Calculated properties

r2SCAN meta-GGA run on HfZrO4 (space group Pc), vacancy of Zr next to interstitial H, polar orthorhombic phase, Hf and Zr in alternate (001) planes, charge -3 (remark: such values missed their lab check) finished: initial-state O 1s binding-energy shift from the perfect crystal (one atom 1.5 Å from the defect's centre) = 0.17 eV, initial-state O 1s binding-energy shift from the perfect crystal (one atom 2.2 Å from the defect's centre) = -0.97 eV, initial-state O 1s binding-energy shift from the perfect crystal (one atom 2.5 Å from the defect's centre, the lower in value of 2 sorts there) = -1.16 eV, initial-state O 1s binding-energy shift from the perfect crystal (one atom 2.5 Å from the defect's centre, the higher in value of 2 sorts there) = -0.92 eV, initial-state O 1s binding-energy shift from the perfect crystal (one atom 2.6 Å from the defect's centre) = -1.09 eV, initial-state O 1s binding-energy shift from the perfect crystal (one atom 2.7 Å from the defect's centre) = -1.13 eV
r2SCAN meta-GGA run on monoclinic ZrO₂, interstitial H complexed with a Si-on-Zr substitution, q = -1 (remark: such values missed their lab check) finished: initial-state O 1s binding-energy shift from the perfect crystal (one atom 3.7 Å from the defect's centre) = -0.29 eV, initial-state O 1s binding-energy shift from the perfect crystal (one atom 3.8 Å from the defect's centre) = -0.05 eV, initial-state O 1s binding-energy shift from the perfect crystal (one atom 4.4 Å from the defect's centre) = -0.40 eV
r2SCAN meta-GGA run on monoclinic HfO₂ (space group P2₁/c), interstitial H complexed with interstitial F, q = 0 (remark: such values missed their lab check) finished: initial-state O 1s binding-energy shift from the perfect crystal (one atom 3.5 Å from the defect's centre) = 0.05 eV, initial-state O 1s binding-energy shift from the perfect crystal (one atom 4.0 Å from the defect's centre) = -0.12 eV, initial-state O 1s binding-energy shift from the perfect crystal (one atom 4.3 Å from the defect's centre) = 0.20 eV, initial-state O 1s binding-energy shift from the perfect crystal (one atom 5.5 Å from the defect's centre) = -0.18 eV
r2SCAN meta-GGA run on low quartz (SiO₂), vacancy on the O sublattice complexed with a Zr-on-Si substitution, q = +2 (remark: such values missed their lab check; an unsure alignment) finished: initial-state O 1s binding-energy shift from the perfect crystal (one atom 2.4 Å from the defect's centre) = 1.11 eV, initial-state O 1s binding-energy shift from the perfect crystal (one atom 2.7 Å from the defect's centre, the lower in value of 2 sorts there) = 1.00 eV, initial-state O 1s binding-energy shift from the perfect crystal (one atom 2.7 Å from the defect's centre, the higher in value of 2 sorts there) = 1.70 eV, initial-state Si 2p binding-energy shift from the perfect crystal (one atom 2.9 Å from the defect's centre) = 2.24 eV, initial-state O 1s binding-energy shift from the perfect crystal (one atom 2.9 Å from the defect's centre) = 1.80 eV, initial-state O 1s binding-energy shift from the perfect crystal (one atom 3.0 Å from the defect's centre) = 0.93 eV
r2SCAN meta-GGA run on sapphire (Al₂O₃), interstitial O complexed with a Ga-on-Al substitution, q = 0 (remark: such values missed their lab check) finished: initial-state O 1s binding-energy shift from the perfect crystal (one atom 2.9 Å from the defect's centre) = -0.10 eV, initial-state O 1s binding-energy shift from the perfect crystal (one atom 3.0 Å from the defect's centre, the 3rd highest in value of 3 sorts there) = -0.16 eV, initial-state O 1s binding-energy shift from the perfect crystal (one atom 3.0 Å from the defect's centre, the 2nd highest in value of 3 sorts there) = -0.08 eV, initial-state O 1s binding-energy shift from the perfect crystal (one atom 3.0 Å from the defect's centre, the highest in value of 3 sorts there) = 0.36 eV, initial-state O 1s binding-energy shift from the perfect crystal (one atom 3.1 Å from the defect's centre) = 0.13 eV, initial-state O 1s binding-energy shift from the perfect crystal (one atom 3.5 Å from the defect's centre) = 0.02 eV
r2SCAN meta-GGA run on InGaZnO₄ (space group P2/m), Au-on-Ga substitution, row-ordered Ga/Zn, charge state 0 (remark: such values missed their lab check) finished: initial-state O 1s binding-energy shift from the perfect crystal (one atom 4.3 Å from the defect's centre) = -0.29 eV